r²SCAN+rVV10 predicts that a shorted capacitor of tetragonal (P4mm) PbTiO3 (001) between Pt(001) electrodes (16 cation planes thick, ending in TiO2 below and PbO above, fcc Pt strained to fit the film, abrupt single-domain model, polarized away from the top interface, at the interface that the polarization points away from) (remark: not checked against measurements) has an interfacial O–Pt contact density (O in the film, Pt in the electrode) of 6.6 per nm², a minimum O(film)–Pt(electrode) interatomic distance d_min of 2.01 Å, a mean contact distance d(O_film–Pt_electrode) of 2.01 Å, an interfacial Pb–Pt contact density (Pb in the film, Pt in the electrode) of 6.6 per nm², a minimum Pb(film)–Pt(electrode) interatomic distance d_min of 2.76 Å and a mean contact distance d(Pb_film–Pt_electrode) of 2.76 Å.